First-principles data

We ran PBEsol ΔSCF on r2SCAN+rVV10 geometries on a surface Al atom (bonded to 5 O, and to O of the adsorbate; 2.0 Å below the adsorbate-free surface's top heavy atom) beside intact adsorbed SiMe3(OH) on amorphous Al2O3 with 7.2 OH per nm² (coverage 0.90 per nm²) (remark: its lab check passed, but had no case like this; one small patch, and a learned potential made the glass; the surface is metastable, as it has a lower form) and found that its ΔBE(Al 2p3/2) vs. the substrate peak is 0.74 eV.